DFT results

Crystal  Space group  Theory  Result
Ca4RhO6  R-3c  r2SCAN  nearest neighbours (Rh–O) 2.01 Å; nearest neighbours (Ca–O) 2.32 Å
Ag4Ga2Mg3  No. 12  r2SCAN  nearest neighbours (Ag–Ga) 2.65 Å; nearest neighbours (Mg–Ag) 2.82 Å
CsAgIn2Cl8  R-3  r2SCAN+rVV10  nearest neighbours (In–Cl) 2.38 Å; nearest neighbours (Ag–Cl) 2.73 Å; nearest neighbours (Cs–Cl) 3.67 Å
Mg4ZrAg5  P4/mmm  r2SCAN  nearest neighbours (Mg–Ag) 2.84 Å; nearest neighbours (Zr–Ag) 3.01 Å
B6Pr2Re3  No. 15  r2SCAN  nearest neighbours (B–B) 1.81 Å; nearest neighbours (Re–B) 2.12 Å; nearest neighbours (Pr–B) 2.76 Å
BiLiP2Se6  No. 148  r2SCAN+rVV10  nearest neighbours (P–Se) 2.19 Å; nearest neighbours (Li–Se) 2.77 Å; nearest neighbours (Bi–Se) 2.95 Å
F22Hf3Sr5  No. 18  r2SCAN  nearest neighbours (Hf–F) 2.06 Å; nearest neighbours (Sr–F) 2.35 Å
Y2Rh3Ir3B4  P2/m  r2SCAN  nearest neighbours (Ir–B) 2.20 Å; nearest neighbours (Rh–B) 2.21 Å; nearest neighbours (Y–B) 3.11 Å
Mn2Rh3Zn  No. 65  r2SCAN  nearest neighbours (Rh–Zn) 2.59 Å; nearest neighbours (Mn–Rh) 2.61 Å
As2Sb3Sc6Se  No. 12  r2SCAN  nearest neighbours (Sc–As) 2.74 Å; nearest neighbours (Sc–Se) 2.81 Å; nearest neighbours (Sc–Sb) 2.87 Å
F2HgO6S2  No. 147  r2SCAN+rVV10  nearest neighbours (S–O) 1.45 Å; nearest neighbours (S–F) 1.56 Å; nearest neighbours (Hg–O) 2.34 Å
Bi2O6SnSr  No. 146  r2SCAN  nearest neighbours (Sn–O) 2.06 Å; nearest neighbours (Bi–O) 2.24 Å; nearest neighbours (Sr–O) 2.40 Å
Ga2Mg12Pd5  No. 12  r2SCAN  nearest neighbours (Pd–Ga) 2.53 Å; nearest neighbours (Mg–Pd) 2.65 Å; nearest neighbours (Pd–Pd) 2.75 Å
BaIrRhZn  No. 160  r2SCAN  nearest neighbours (Rh–Ir) 2.55 Å; nearest neighbours (Ir–Zn) 2.58 Å; nearest neighbours (Ba–Rh) 3.07 Å
CaNi2Si  No. 194  r2SCAN  nearest neighbours (Ni–Si) 2.32 Å; nearest neighbours (Ca–Ni) 2.84 Å
C28H28Br2Cd2N4O10  No. 2  r2SCAN+rVV10  nearest neighbours (N–Cd) 2.27 Å
Ta5NiRu6  Immm  r2SCAN  nearest neighbours (Ta–Ru) 2.59 Å; nearest neighbours (Ni–Ru) 2.76 Å
Ni2Fe3Sn(PO4)6  R3  r2SCAN+U  nearest neighbours (P–O) 1.51 Å; nearest neighbours (Fe–O) 1.92 Å; nearest neighbours (Sn–O) 1.98 Å; nearest neighbours (Ni–O) 2.08 Å
PtP4F12  I-43m  r2SCAN+rVV10  nearest neighbours (P–F) 1.56 Å; nearest neighbours (Pt–P) 2.22 Å
Cu2F8NaTl  No. 97  r2SCAN  nearest neighbours (Cu–F) 1.89 Å; nearest neighbours (Tl–F) 2.27 Å; nearest neighbours (Na–F) 2.37 Å
Cl3LiMg  No. 12  r2SCAN  nearest neighbours (Mg–Cl) 2.49 Å; nearest neighbours (Li–Cl) 2.52 Å
Ag2Au3Sr  No. 63  r2SCAN  nearest neighbours (Ag–Ag) 2.73 Å; nearest neighbours (Ag–Au) 2.76 Å; nearest neighbours (Au–Au) 2.77 Å; nearest neighbours (Sr–Au) 3.27 Å
AsBOV  No. 129  r2SCAN  nearest neighbours (V–O) 1.99 Å; nearest neighbours (B–As) 2.18 Å
Pt7Sb  Fm-3m  r2SCAN  nearest neighbours (Pt–Pt) 2.82 Å; nearest neighbours (Pt–Sb) 2.82 Å
Ge7MgRh3  No. 167  r2SCAN  nearest neighbours (Rh–Ge) 2.51 Å; nearest neighbours (Mg–Rh) 3.15 Å
Pt3RhSc2Si4  No. 115  r2SCAN  nearest neighbours (Pt–Si) 2.34 Å; nearest neighbours (Rh–Si) 2.42 Å; nearest neighbours (Sc–Si) 2.98 Å
Ba3F2Mn2O14V4  No. 12  r2SCAN+U  nearest neighbours (V–O) 1.67 Å; nearest neighbours (Mn–O) 2.16 Å; nearest neighbours (Mn–F) 2.19 Å; nearest neighbours (Ba–O) 2.71 Å; nearest neighbours (Ba–F) 2.72 Å
InSbSr2Te5  No. 36  r2SCAN+rVV10  nearest neighbours (In–Te) 2.74 Å; nearest neighbours (Sb–Te) 2.87 Å; nearest neighbours (Sr–Te) 3.35 Å
ordered Rb0.2K0.8At  No. 71  r2SCAN+rVV10  nearest neighbours (K–At) 3.58 Å; nearest neighbours (Rb–At) 3.62 Å
GaGd3O  No. 221  r2SCAN  nearest neighbours (Gd–O) 2.38 Å; nearest neighbours (Gd–Ga) 3.36 Å
RbAg2F5  C2/c  r2SCAN  nearest neighbours (Ag–F) 2.04 Å; nearest neighbours (Rb–F) 2.88 Å
Al8Mg3Sr3  No. 71  r2SCAN  nearest neighbours (Al–Al) 2.70 Å; nearest neighbours (Mg–Al) 2.84 Å; nearest neighbours (Mg–Mg) 3.11 Å; nearest neighbours (Sr–Al) 3.30 Å